Calculated properties

When KLiCeBr6 (P-31c) is calculated with r2SCAN+rVV10 shifted to the HSE06 gap, the calculated absorption onset relative to the band gap is 0.15 eV, the direct-transition absorption onset at α = 10 × 10⁴ cm⁻¹ is 2.86 eV, the optical absorption coefficient for vertical transitions at a wavelength of 589 nm is 0.00 per μm and the limiting efficiency of a 0.5-micrometre-thick solar cell based on the direct absorption spectrum is 7.2 %.
When AgGaO(SeO4) (C2/c) is calculated with r2SCAN shifted to the HSE06 gap, the calculated absorption onset relative to the band gap is 0.77 eV, the direct-transition absorption onset at α = 10 × 10⁴ cm⁻¹ is 4.69 eV, the optical absorption coefficient for vertical transitions at a wavelength of 589 nm is 0.00 per μm and the limiting efficiency of a 0.5-micrometre-thick solar cell based on the direct absorption spectrum is 3.2 %.
We ran r2SCAN shifted to the HSE06 gap on AuRh(SO4)2 (C2/m) and found that its calculated absorption onset relative to the band gap is 0.13 eV, its direct-transition absorption onset at α = 10 × 10⁴ cm⁻¹ is 3.11 eV, its optical absorption coefficient for vertical transitions at a wavelength of 589 nm is 0.00 per μm and its limiting efficiency of a 0.5-micrometre-thick solar cell based on the direct absorption spectrum is 8.9 %.
When K2CuMnBr6 (I4/m) is calculated with r2SCAN+U+rVV10 shifted to the HSE06 gap, the calculated absorption onset relative to the band gap is 0.24 eV, the direct-transition absorption onset at α = 10 × 10⁴ cm⁻¹ is 1.56 eV, the optical absorption coefficient for vertical transitions at a wavelength of 589 nm is 29 per μm and the limiting efficiency of a 0.5-micrometre-thick solar cell based on the direct absorption spectrum is 25.7 %.
When Na3Ba3Sb2As (P-62m) is calculated with r2SCAN+rVV10 shifted to the HSE06 gap, the calculated absorption onset relative to the band gap is 0.20 eV, the direct-transition absorption onset at α = 10 × 10⁴ cm⁻¹ is 2.00 eV, the optical absorption coefficient for vertical transitions at a wavelength of 589 nm is 10 per μm and the limiting efficiency of a 0.5-micrometre-thick solar cell based on the direct absorption spectrum is 27.6 %.
When TlAgF5 (Immm) is calculated with r2SCAN shifted to the HSE06 gap, the calculated absorption onset relative to the band gap is 0.46 eV, the direct-transition absorption onset at α = 10 × 10⁴ cm⁻¹ is 2.76 eV, the optical absorption coefficient for vertical transitions at a wavelength of 589 nm is 0.00 per μm and the limiting efficiency of a 0.5-micrometre-thick solar cell based on the direct absorption spectrum is 6.8 %.
When U2S3I2 (C2/m) is calculated with r2SCAN+rVV10 shifted to the HSE06 gap, the calculated absorption onset relative to the band gap is 0.45 eV, the direct-transition absorption onset at α = 10 × 10⁴ cm⁻¹ is 1.49 eV, the optical absorption coefficient for vertical transitions at a wavelength of 589 nm is 16 per μm and the limiting efficiency of a 0.5-micrometre-thick solar cell based on the direct absorption spectrum is 19.9 %.
When Sr2ZnSb2 (Ibam) is calculated with r2SCAN+rVV10 shifted to the HSE06 gap, the calculated absorption onset relative to the band gap is 0.71 eV, the direct-transition absorption onset at α = 10 × 10⁴ cm⁻¹ is 2.05 eV, the optical absorption coefficient for vertical transitions at a wavelength of 589 nm is 12 per μm and the limiting efficiency of a 0.5-micrometre-thick solar cell based on the direct absorption spectrum is 6.6 %.